Calculated properties

hexagonal GaN, complex of a vacancy on the Ga sublattice and Mg at the Ga position (V_Ga–Mg_Ga), charge -1, spin 3/2, about C1 symmetry, nucleus: Ga with 4 N at 1.93 to 1.95 Å, 5.15 Å from the atom with the most spin by DD-PBE0 on HSE06 geometries (remark: the sign means little, as η is near 1) → quadrupole coupling eQVzz/h of ⁶⁹Ga -8.54 MHz
monoclinic Ga2O3, complex of interstitial H and C at the O position (H_i–C_O), charge 0, spin 1/2, on the O site with 3 Ga at a mean 1.91 Å, about Cs symmetry, nucleus: Ga with 5 O at 1.94 to 2.08 Å and 1 C at 2.09 Å, 2.09 Å from the atom with the most spin, mean of 2 alike by r2SCAN on HSE06 geometries (remark: this charge is never the stable one) → quadrupole coupling eQVzz/h of ⁶⁹Ga -10.1 MHz, net spin on the atom (in its Voronoi cell) 0.050 electrons